DFT results

## CuCs2Fr2Br3 (space group Cmmm)
PET-MAD-S 1.6 (machine-learned potential) results
enthalpy of formation: -1.40 eV per atom

## MgGeF4 (space group P1), 2D sheet, 1L nanosheet
HSE06 results
remark: doubtful: it includes the strain energy of another functional's geometry
enthalpy of formation: -2.86 eV per atom

## CuMgCa (space group P21/c)
LDA results
remark: doubtful: it includes the strain energy of another functional's geometry
enthalpy of formation: -0.11 eV per atom

## Cd2Zn2S3Se (space group Pmm2)
LDA results
enthalpy of formation: -0.68 eV per atom

## GaAlCaBa2P4 (space group Cm)
r2SCAN results
enthalpy of formation: -1.10 eV per atom

## Sc3SiSe2 (space group Immm)
PBEsol results
enthalpy of formation: -1.43 eV per atom

## LiNaH2Se2 (space group Pnn2)
MS1 results
enthalpy of formation: -0.67 eV per atom

## RhCo8 (space group I4/mmm)
r2SCAN results
remark: doubtful: it includes the strain energy of another functional's geometry
enthalpy of formation: 0.00 eV per atom